First-principles data

crystal & space group & theory & result \\
\hline
TaMnCoAl & F$\bar{4}$3m & r²SCAN & energy of formation -0.31 eV/atom \\
Ba$_{3}$ZrF$_{10}$ & Cmcm & HSE & calculated least direct gap 8.28 eV; calculated band gap with spin-orbit coupling 8.28 eV \\